{"formula": "Sn6Se5S", "sg": "C2/m", "xc": "r²SCAN+rVV10", "bulk modulus [GPa]": 56}